Calculated properties

At the AM05 level, F<sub>8</sub>FeMn<sub>3</sub> (space group P2/m) shows a formation energy from the elements of -2.25 eV/atom.

According to rev-vdW-DF2, Ge2Ga2O5 (space group P-3m1) (at 0.5 GPa) has an electron band mass of 0.96 m0.

According to DFT-PBE, a 2D sheet of boron antimonide (+3.6% biaxial strain in its plane) has an energy difference ΔE with respect to the unstrained lattice of 54.66 meV/atom and an average in-plane stress σ<sub>2D</sub> (+ tensile, − compressive) of 3.688 N/m.

At the DFT-PBEsol level, As<sub>2</sub>BiMg<sub>3</sub>P (space group P-6m2) (at 1.5 GPa) shows a calculated bandgap of 0.00 eV.